First-principles data

β-Si3N4(0001) (6.0 NH2/nm², 6.0 NH/nm²), surface N atom (bonded to 2 H and Si, and to Ga of the adsorbate; donating an H bond to N; level with the adsorbate-free surface's top heavy atom) beside intact adsorbed GaEt3, coverage 0.67 per nm²; r2SCAN on r2SCAN+rVV10 geometries; Bader charge of N (ground state): -1.60 e; Bader charge of N (with the core hole, counting its charge): -1.45 e